{"formula": "the aqueous cleavage of the Si-O bond of Si(OH)3-OSi(OH)3 (a cluster model of SiO2) by water", "case": "4 further explicit waters, in pure water, associative path", "xc": "LC-ωPBE-D3(BJ)/SMD//B3LYP-D4", "remark": "this method missed its lab check", "complexation free energy at 25 °C (reactant complex minus separated reactants) [kJ mol⁻¹]": 6.4, "free energy of the adduct intermediate relative to the isolated reactants at 25 °C [kJ mol⁻¹]": 78.5, "ΔG of the product complex vs. separated reactants (25 °C) [kJ mol⁻¹]": 24.3}
{"formula": "copper adatom on the (210) face of fcc copper", "case": "bulk-terminated surface", "xc": "r2SCAN", "remark": "not checked against measurements; this ideal face wouldn't be stable in equilibrium", "hTST prefactor for jumps in the [001] direction [THz]": 32, "unstable-mode frequency at the saddle point, [001] hop (magnitude) [THz]": 1.2}
{"formula": "(0001) surface of β-Si3N4 terminated by OH (6.0 nm⁻²) and NH (6.0 nm⁻²)", "case": "etch step (*N)2(*NH)Si(OH) + HF(g) → (*N)(*NH)SiF(OH) + *NH (HF breaking the Si-N back bond (to *N)), cell area 1.50 nm²", "xc": "transition-state theory on HSE06-D3(BJ)//r2SCAN+rVV10 with a ωB97M-V cluster correction", "remark": "r2SCAN+rVV10 missed its lab check on barriers; the surface is metastable, as it has a lower form", "log10 reaction rate (s⁻¹ per free site, from gas, 1 Torr, 25 °C)": -12.2, "log10 reaction rate (s⁻¹ per free site, from gas, 1 Torr, 250 °C)": -6.1, "log10 reaction rate (s⁻¹ per free site, from gas, 1 Torr, 600 °C)": -2.7, "log₁₀ of the surface reaction rate constant k (s⁻¹) from the adsorbed state at 25 °C": -9.4, "log₁₀ of the surface reaction rate constant k (s⁻¹) from the adsorbed state at 250 °C": -0.2, "log₁₀ of the surface reaction rate constant k (s⁻¹) from the adsorbed state at 600 °C": 4.6}
{"formula": "N vacancy near the interface of Si3N4 deposited on the polar faces of Al0.25Ga0.75N", "case": "Si3N4/Al0.25Ga0.75N interface #2 (N-polar, (000-1)), 2.3 Å on the amorphous Si3N4 side, bonded to 3 Si", "xc": "r2SCAN", "remark": "one site in one model; the glass itself may hold the carrier; includes a wider rearrangement of the stack; the defect moves or rebonds away from this site; not converged with the cell's size; the same calculation in HSE06 missed its lab check", "E(+3/-1) − E_V, with E_V of Al0.25Ga0.75N [eV]": 2.38}